Computed values

Q: What does HSE06 hybrid DFT give for GeSiB₃₈As₃₈ [P1]?
A: The density is 5.20 g/cm³ and the energy above competing phases is 44 meV/atom.

Task: estimate the DFT (PBEsol) result for Sc₂MgTiB₄N₂ [R3̄m].
Answer: phonon-limited resistivity at 300 K along the best direction 7.65 μΩ cm, ratio of the highest to the lowest resistivity by direction 11.29, phonon-limited resistivity at 77 K by Ziman's formula 0.27 μΩ cm, rise of the phonon-limited resistivity with temperature at 300 K 0.571 % per K, Drude lifetime of the electrons at 300 K 51.8 fs and plasma energy in PBEsol 2.93 eV

Q: What does r2SCAN+D4 give for the (11-23) surface of Hg5Bi2 [R-3m]?
A: The surface energy is 0.36 J/m².

Q: What does r2SCAN meta-GGA give for MoRe₃B₄ [P6̄m2]?
A: The density is 13.61 g/cm³, the cohesive energy is 6.88 eV/atom and the states at Fermi level is 0.467 per eV per atom.

Task: estimate the r2SCAN meta-GGA result for MgAl4Ti5N10 [P3m1].
Answer: density 4.28 g/cm³, energy above competing phases 46 meV/atom, cohesive energy 6.08 eV/atom and states at Fermi level 0.24 per eV per atom

Task: estimate the r2SCAN meta-GGA result for NbTcGa2Al8 [P312] (spin-orbit: if heavy).
Answer: phonon-limited resistivity at 300 K along the best direction in r2SCAN, with any correction for spin-orbit coupling 16.03 μΩ cm, ratio of the highest to the lowest resistivity by direction in r2SCAN, with any correction for spin-orbit coupling 1.84, phonon-limited resistivity at 77 K by Ziman's formula in r2SCAN, with any correction for spin-orbit coupling 1.98 μΩ cm, rise of the phonon-limited resistivity with temperature at 300 K in r2SCAN, with any correction for spin-orbit coupling 0.394 % per K, Drude lifetime of the electrons at 300 K in r2SCAN, with any correction for spin-orbit coupling 21.8 fs and plasma energy in r2SCAN, with any correction for spin-orbit coupling 3.44 eV

Task: estimate the r2SCAN meta-GGA result for Rb₃KLi₂Fe₂F₁₂ [P4/nmm].
Answer: volume 13.5 Å³ per atom

Q: What does r2SCAN meta-GGA give for Sn₁₃O₂₄(100) [P4₂/m]?
A: The surface energy is 0.90 J/m².

Task: estimate the linear response in r2SCAN result for Zr₈Tc [R3̄] (spin-orbit: if heavy).
Answer: electron-phonon coupling λ 1.68

Q: What does Boltzmann equation in PET-MAD, on a structure that the potential relaxed and DFT didn't give for K₆CdTl₆Pb₆ [R3̄] (temperature: 300)?
A: The share of the lattice thermal conductivity that is tunnelling between modes at 300 K by the Boltzmann equation in a learned potential is 43.85 %, the share of the heat-carrying phonons' scattering that is by four-phonon collisions at 300 K by the Boltzmann equation in a learned potential is 16.5 %, the free path beyond which half of the heat is carried at 300 K by the Boltzmann equation in a learned potential is 14.9 nm, the lattice thermal conductivity along a at 300 K by the Boltzmann equation in a learned potential is 0.22 W/(m K), the lattice thermal conductivity along b at 300 K by the Boltzmann equation in a learned potential is 0.22 W/(m K) and the lattice thermal conductivity along c at 300 K by the Boltzmann equation in a learned potential is 0.28 W/(m K).

Q: What does r2SCAN meta-GGA give for TaVMn2 [Fm-3m]?
A: The mean ε2 of the transitions between bands from 800 to 2500 nm is 29.4, the mean absorption of a small sphere in water from 700 to 1350 nm is 2.0 μm² per μm³ and the mean absorption of a small sphere in water from 400 to 700 nm is 7.8 μm² per μm³.

Q: What does r2SCAN meta-GGA give for Ni₁₁BeGe₄ [I4/mmm]?
A: The formation energy is -0.24 eV per atom.

Task: estimate the r2SCAN+rVV10 result for TiSCl [Pmmn].
Answer: shear modulus 27 GPa and Young's modulus 64 GPa

Task: estimate the r2SCAN meta-GGA result for CaAuAl [Pnma].
Answer: magnetic moment 0.00 μB per atom

Task: estimate the phonons at Γ and the response to a field (r2SCAN) result for Cs₄CdGa₁₂Sb₆P₄ [I4̄3m] (temperature: 900, bands: hse06, carriers: electrons, doping: 19).
Answer: static permittivity, as AMSET was given it 17.0 and polar phonon's effective energy 22 meV

Task: estimate the r2SCAN meta-GGA result for WSi2N4 [R3m] (carriers: holes, per-atom: 0.1).
Answer: superconducting temperature with 0.1 holes per atom in r2SCAN 30.8 K, superconducting temperature by anisotropic theory with 0.1 holes per atom in r2SCAN 30.0 K, electron-phonon coupling λ with 0.1 holes per atom in r2SCAN 1.17 and logarithmic mean energy of the phonons that couple with 0.1 holes per atom in r2SCAN 29.9 meV

Task: estimate the r2SCAN+rVV10 result for the (11-22) surface of AlB2-type BaGa2 [P6/mmm].
Answer: work function 3.03 eV

Q: What does r2SCAN+rVV10 give for SiP₄Se₂ [P1̄]?
A: The formation energy is -0.18 eV per atom.

Task: estimate the r2SCAN meta-GGA result for MgAgAl(101) [Cmcm].
Answer: work function 4.19 eV

Task: estimate the r2SCAN meta-GGA result for thallium indium diselenide [Fd3̄m] (remark: without LO-TO splitting).
Answer: highest zone-center phonon 165 cm⁻¹

Task: estimate the r2SCAN meta-GGA result for Mg2InH [P4/nmm].
Answer: shear modulus 19 GPa and Young's modulus 50 GPa

Task: estimate the HSE06 hybrid DFT result for MgSnVO₃F₃ [P2₁].
Answer: calculated least direct gap 3.12 eV

Task: estimate the r2SCAN+rVV10 result for GaAl3As4 [Pmn21].
Answer: shear modulus 44 GPa and Young's modulus 111 GPa

Task: estimate the r2SCAN meta-GGA result for dysprosium bismuthide [Fm3̄m].
Answer: plasma energy in r2SCAN 2.26 eV, phonon-limited resistivity at 77 K by Ziman's formula 4.78 μΩ cm, Drude lifetime of the electrons at 300 K in r2SCAN 38.9 fs, rise of the phonon-limited resistivity with temperature at 300 K in r2SCAN 0.347 % per K, ratio of the highest to the lowest resistivity by direction in r2SCAN 1.00 and phonon-limited resistivity at 300 K along the best direction in r2SCAN 24.51 μΩ cm